Relaxed structures from a DFT study of one impact of a neutral 25 eV Ar atom on α-quartz SiO2(0001) with 9.7 geminal silanols per nm², after adding 2.8 HCl per nm²; incident along the normal, on a line that passes 1.88 Å from Cl 2.1 Å above the top and 0.48 Å from H 0.6 Å above the top

They can include metastable forms, forms that only their symmetry keeps from distorting, and reference structures, such as a clean host or a free molecule. Many lattices were held, and may come from another functional. Learned potentials proposed many of the starting structures, and made any amorphous part.

A slab (4 Cl, 32 H, 84 O and 35 Si atoms), relaxed in r2SCAN with the first 49 atoms held:
155
Lattice="6.4392 11.153 0 -12.8783 0 0 0 0 25.6" pbc="T T F"
O -7.98 0.035 2
H 0.004 0.703 2.009
O 0.299 1.628 2
H -4.596 2.296 2.009
O -4.301 3.221 2
H -9.195 3.89 2.009
O -8.9 4.815 2
H -0.916 5.483 2.009
O -0.621 6.408 2
H -5.515 7.076 2.009
O -5.221 8.001 2
H 2.764 8.669 2.009
O 3.058 9.595 2
H -1.836 10.263 2.009
H -6.244 0.006 2.192
H -10.844 1.599 2.192
H -2.565 3.192 2.192
H -7.164 4.786 2.192
H 1.115 6.379 2.192
H -3.485 7.972 2.192
H 4.794 9.565 2.192
O -5.337 0.274 2.441
O -9.937 1.867 2.441
O -1.658 3.46 2.441
O -6.257 5.053 2.441
O 2.022 6.647 2.441
O -2.578 8.24 2.441
O -7.177 9.833 2.441
Si -8.772 0.968 3.098
Si -0.493 2.562 3.098
Si -5.092 4.155 3.098
Si 3.187 5.748 3.098
Si -1.413 7.341 3.098
Si -6.012 8.935 3.098
Si 2.267 10.528 3.098
O -3.202 0.513 3.697
O -7.801 2.107 3.697
O 0.478 3.7 3.697
O -4.122 5.293 3.697
O -8.721 6.887 3.697
O -0.442 8.48 3.697
O -5.042 10.073 3.697
O -0.869 1.538 4.291
O -5.468 3.131 4.291
O -10.068 4.724 4.291
O -1.789 6.317 4.291
O -6.388 7.911 4.291
O 1.891 9.504 4.291
O -2.709 11.097 4.291
Si -2.132 0.73 4.894
Si -6.742 2.337 4.901
Si 1.536 3.944 4.908
Si -3.052 5.513 4.893
Si -7.647 7.099 4.888
Si 0.609 8.724 4.912
Si -3.98 10.311 4.904
O -6.283 0.924 5.531
O -10.832 2.548 5.537
O -2.562 4.098 5.494
O -7.151 5.685 5.483
O -3.485 8.901 5.519
O 4.788 10.462 5.493
O 1.078 7.325 5.57
O -11.091 0.021 6.104
O -2.814 1.567 6.102
O -7.441 3.173 6.102
O 0.845 4.796 6.107
O -3.729 6.356 6.096
O 4.549 7.921 6.102
O -0.102 9.57 6.101
Si -11.125 1.507 6.742
Si -2.876 3.065 6.701
Si -7.481 4.671 6.699
Si -3.784 7.846 6.712
Si 4.48 9.42 6.695
Si 0.805 6.272 6.772
Si -0.126 11.049 6.754
O -4.362 3.287 7.308
O -8.941 4.929 7.338
O -5.276 8.051 7.305
O 2.993 9.606 7.303
O 0.283 1.758 7.378
O -7.992 0.117 7.49
O -0.637 6.473 7.484
O -5.423 0.084 7.89
O -10.016 1.713 7.915
O -1.791 3.294 7.886
O -6.385 4.889 7.871
O 1.931 6.474 7.926
O -2.695 8.054 7.901
O -7.303 9.642 7.873
Si -0.466 2.629 8.525
Si -5.049 4.203 8.452
Si 3.242 5.757 8.545
Si -5.971 8.947 8.458
Si 2.32 10.491 8.479
Si -8.73 1.018 8.619
Si -1.397 7.38 8.591
O -3.993 5.32 8.937
O -3.021 0.409 8.966
O -4.893 10.04 8.955
O 0.534 3.746 9.119
O -8.611 6.849 9.15
O -0.389 8.513 9.145
O -7.692 2.118 9.193
O -0.904 1.724 9.785
O -5.435 3.343 9.76
O -10.051 4.783 9.771
O -6.359 8.064 9.751
O 1.912 9.586 9.756
O -9.231 0.138 9.89
O -1.857 6.507 9.879
Si -2.146 0.81 10.269
Si -3.156 5.634 10.289
Si -4.093 10.424 10.312
Si -6.629 2.448 10.384
Si 1.529 4.026 10.367
Si -7.581 7.194 10.356
Si 0.617 8.837 10.376
O -5.837 1.181 10.993
H -2.982 3.392 11.017
O -2.592 4.308 11.032
O -6.826 5.926 11.015
O 5.068 10.746 11.002
H -11.265 1.789 11.118
H -3.908 8.227 11.138
O -11.52 0.22 11.208
H -6.229 0.291 11.235
H -4.083 1.463 11.224
O -3.118 1.701 11.233
O -10.871 2.713 11.181
H 0.822 6.598 11.187
O 1.127 7.556 11.208
O -3.559 9.162 11.179
H -6.039 11.118 11.232
H -7.201 5.048 11.286
H -5.052 6.295 11.29
O -4.096 6.553 11.264
H 4.704 9.858 11.252
O 0.802 5.057 11.403
O 4.575 8.165 11.45
O -0.079 9.895 11.408
O -7.324 3.374 11.538
H 0.3 4.698 12.173
H 4.086 7.805 12.223
H -0.58 9.562 12.19
H -7.856 2.969 12.262
H -10.063 2.513 12.632
H -1.87 4.212 12.583
H 1.902 7.482 12.706
H -2.755 9.126 12.678
Cl -9.295 2.235 13.677
Cl -1.111 4.054 13.654
Cl -1.958 9 13.726
Cl 2.661 7.308 13.779

A slab after an impact (2 Cl, 30 H, 84 O and 35 Si atoms), relaxed in r2SCAN with the first 49 atoms held:
151
Lattice="6.4392 11.153 0 -12.8783 0 0 0 0 25.6" pbc="T T F"
O -7.98 0.035 2
H 0.004 0.703 2.009
O 0.299 1.628 2
H -4.596 2.296 2.009
O -4.301 3.221 2
H -9.195 3.89 2.009
O -8.9 4.815 2
H -0.916 5.483 2.009
O -0.621 6.408 2
H -5.515 7.076 2.009
O -5.221 8.001 2
H 2.764 8.669 2.009
O 3.058 9.595 2
H -1.836 10.263 2.009
H -6.244 0.006 2.192
H -10.844 1.599 2.192
H -2.565 3.192 2.192
H -7.164 4.786 2.192
H 1.115 6.379 2.192
H -3.485 7.972 2.192
H 4.794 9.565 2.192
O -5.337 0.274 2.441
O -9.937 1.867 2.441
O -1.658 3.46 2.441
O -6.257 5.053 2.441
O 2.022 6.647 2.441
O -2.578 8.24 2.441
O -7.177 9.833 2.441
Si -8.772 0.968 3.098
Si -0.493 2.562 3.098
Si -5.092 4.155 3.098
Si 3.187 5.748 3.098
Si -1.413 7.341 3.098
Si -6.012 8.935 3.098
Si 2.267 10.528 3.098
O -3.202 0.513 3.697
O -7.801 2.107 3.697
O 0.478 3.7 3.697
O -4.122 5.293 3.697
O -8.721 6.887 3.697
O -0.442 8.48 3.697
O -5.042 10.073 3.697
O -0.869 1.538 4.291
O -5.468 3.131 4.291
O -10.068 4.724 4.291
O -1.789 6.317 4.291
O -6.388 7.911 4.291
O 1.891 9.504 4.291
O -2.709 11.097 4.291
Si -2.133 0.739 4.898
Si -6.741 2.336 4.903
Si 1.535 3.938 4.908
Si -3.065 5.531 4.909
Si -7.654 7.108 4.896
Si 0.619 8.71 4.901
Si -3.983 10.311 4.907
O -6.3 0.913 5.525
O -10.868 2.529 5.538
O -2.617 4.11 5.534
O -7.178 5.695 5.514
O 1.083 7.293 5.517
O 4.817 10.479 5.492
O -3.507 8.909 5.552
O -11.103 0.009 6.107
O -2.804 1.581 6.11
O -7.407 3.181 6.115
O 0.854 4.788 6.114
O -3.727 6.391 6.116
O 4.545 7.949 6.102
O -0.06 9.549 6.109
Si -7.428 4.669 6.746
Si 4.514 9.447 6.704
Si -0.112 11.032 6.749
Si -11.123 1.488 6.76
Si -2.85 3.066 6.754
Si 0.83 6.275 6.753
Si -3.755 7.871 6.772
O 3.041 9.697 7.32
O -7.99 0.036 7.476
O 0.319 1.688 7.482
O -4.289 3.236 7.482
O -8.865 4.869 7.467
O -0.589 6.497 7.504
O -5.197 8.071 7.487
O -5.414 0.122 7.881
O -9.976 1.683 7.895
O -1.701 3.31 7.874
O -6.284 4.891 7.875
O 1.988 6.501 7.864
O -2.613 8.092 7.905
O -7.267 9.648 7.881
Si 3.28 5.825 8.548
Si 2.361 10.6 8.478
Si -8.711 0.959 8.594
Si -0.42 2.627 8.575
Si -5.009 4.191 8.575
Si -1.326 7.422 8.618
Si -5.963 8.999 8.571
O -3.031 0.564 8.991
O -7.634 2.04 9.126
O 0.625 3.737 9.108
O -3.939 5.272 9.106
O -8.556 6.937 9.069
O -4.96 10.142 9.103
O -0.287 8.531 9.174
O 1.981 9.708 9.77
O -9.185 0.119 9.898
O -0.903 1.811 9.887
O -5.503 3.382 9.888
O 2.824 4.997 9.86
O -1.817 6.586 9.921
O -6.393 8.164 9.892
Si -2.16 0.885 10.33
Si -6.721 2.449 10.398
Si 1.589 4.082 10.363
Si -3.058 5.662 10.412
Si -7.642 7.255 10.37
Si 0.762 8.839 10.382
Si -4.056 10.469 10.406
O -10.494 2.828 11.01
O -6.887 5.969 11.014
O 1.507 7.536 10.995
O 5.027 10.765 10.997
O -5.923 1.267 11.163
H -8.669 3.177 11.247
O -2.323 4.434 11.173
H -3.914 8.243 11.159
O -3.516 9.155 11.189
H 4.604 9.906 11.234
H -10.917 1.969 11.274
H -2.733 3.549 11.328
H -7.329 5.122 11.255
H -5.003 6.296 11.343
H 1.072 6.69 11.263
H -12.326 0.11 11.406
O -11.361 0.3 11.389
H -6.286 0.376 11.403
H -4.057 1.55 11.369
O -3.089 1.748 11.367
O -7.699 3.322 11.401
H -0.269 4.784 11.429
O 0.696 4.964 11.416
O -4.049 6.544 11.381
H 3.348 7.9 11.376
O 4.312 8.11 11.413
O 0.078 9.777 11.529
H -0.418 9.37 12.275
H -2.644 8.902 12.632
H -7.951 2.17 13.105
Cl -1.877 8.516 13.639
Cl -8.331 1.104 13.726

A slab after an impact (2 Cl, 30 H, 84 O and 35 Si atoms), relaxed in r2SCAN with the first 49 atoms held:
151
Lattice="6.4392 11.153 0 -12.8783 0 0 0 0 25.6" pbc="T T F"
O -7.98 0.035 2
H 0.004 0.703 2.009
O 0.299 1.628 2
H -4.596 2.296 2.009
O -4.301 3.221 2
H -9.195 3.89 2.009
O -8.9 4.815 2
H -0.916 5.483 2.009
O -0.621 6.408 2
H -5.515 7.076 2.009
O -5.221 8.001 2
H 2.764 8.669 2.009
O 3.058 9.595 2
H -1.836 10.263 2.009
H -6.244 0.006 2.192
H -10.844 1.599 2.192
H -2.565 3.192 2.192
H -7.164 4.786 2.192
H 1.115 6.379 2.192
H -3.485 7.972 2.192
H 4.794 9.565 2.192
O -5.337 0.274 2.441
O -9.937 1.867 2.441
O -1.658 3.46 2.441
O -6.257 5.053 2.441
O 2.022 6.647 2.441
O -2.578 8.24 2.441
O -7.177 9.833 2.441
Si -8.772 0.968 3.098
Si -0.493 2.562 3.098
Si -5.092 4.155 3.098
Si 3.187 5.748 3.098
Si -1.413 7.341 3.098
Si -6.012 8.935 3.098
Si 2.267 10.528 3.098
O -3.202 0.513 3.697
O -7.801 2.107 3.697
O 0.478 3.7 3.697
O -4.122 5.293 3.697
O -8.721 6.887 3.697
O -0.442 8.48 3.697
O -5.042 10.073 3.697
O -0.869 1.538 4.291
O -5.468 3.131 4.291
O -10.068 4.724 4.291
O -1.789 6.317 4.291
O -6.388 7.911 4.291
O 1.891 9.504 4.291
O -2.709 11.097 4.291
Si -2.133 0.741 4.897
Si -6.744 2.341 4.905
Si 1.534 3.939 4.909
Si -3.066 5.532 4.909
Si -7.657 7.111 4.9
Si 0.616 8.716 4.906
Si -3.984 10.312 4.905
O -6.289 0.923 5.53
O -10.872 2.531 5.546
O -2.618 4.113 5.54
O -7.193 5.702 5.537
O 1.074 7.303 5.535
O -3.517 8.905 5.541
O 4.829 10.485 5.486
O -11.099 0.011 6.107
O -2.802 1.581 6.113
O -7.422 3.186 6.111
O 0.861 4.793 6.114
O -3.735 6.389 6.115
O 4.546 7.963 6.102
O -0.06 9.562 6.112
Si 4.526 9.461 6.701
Si -11.124 1.488 6.764
Si -2.848 3.066 6.758
Si -7.445 4.666 6.761
Si 0.831 6.275 6.765
Si -3.763 7.872 6.765
Si -0.101 11.044 6.758
O 3.062 9.735 7.323
O -7.976 0.064 7.489
O 0.315 1.678 7.484
O -4.288 3.227 7.488
O -8.88 4.864 7.491
O -0.601 6.47 7.502
O -5.2 8.075 7.493
O -5.402 0.12 7.898
O -9.979 1.691 7.897
O -1.699 3.302 7.882
O -6.29 4.873 7.886
O 1.991 6.506 7.88
O -2.613 8.099 7.888
O -7.258 9.668 7.878
Si 2.367 10.588 8.506
Si -8.712 0.98 8.606
Si -0.415 2.618 8.583
Si -5.016 4.17 8.587
Si 3.27 5.816 8.585
Si -1.338 7.412 8.602
Si -5.959 9.016 8.575
O -3.063 0.54 9.111
O -7.648 2.069 9.147
O 0.64 3.713 9.12
O -3.948 5.256 9.116
O -8.543 6.903 9.119
O -0.275 8.499 9.146
O -4.958 10.163 9.103
O 1.989 9.642 9.757
O -9.195 0.15 9.912
O -0.897 1.802 9.895
O -5.507 3.359 9.904
O 2.774 5.021 9.903
O -1.851 6.614 9.914
O -6.41 8.209 9.904
Si -2.153 0.917 10.401
Si -6.796 2.534 10.442
Si 1.534 4.114 10.415
Si -3.077 5.684 10.418
Si -7.651 7.303 10.416
Si 0.728 8.844 10.375
Si -4.07 10.502 10.417
O -10.576 2.908 11.172
O -2.298 4.485 11.182
O -6.896 6.083 11.173
O 1.391 7.603 11.171
H -3.939 8.274 11.161
O -3.536 9.183 11.197
O 5.003 10.842 11.172
H -6.35 0.377 11.285
H -2.686 3.59 11.345
H -7.316 5.197 11.333
H 0.971 6.715 11.316
H 4.605 9.947 11.321
H -12.348 0.119 11.434
O -11.388 0.328 11.389
O -6.176 1.36 11.379
H -4.015 1.689 11.44
O -3.054 1.867 11.392
H -10.976 2.026 11.379
H -8.667 3.296 11.445
O -7.712 3.531 11.363
H -0.381 4.829 11.386
O 0.586 5.025 11.394
H -5.033 6.324 11.36
O -4.073 6.561 11.381
H 3.328 7.981 11.411
O 4.286 8.21 11.401
O -0.005 9.898 11.388
H -0.5 9.527 12.157
H -2.613 8.872 12.597
H -7.407 1.318 12.976
Cl -1.768 8.451 13.523
Cl -8.502 1.137 13.644
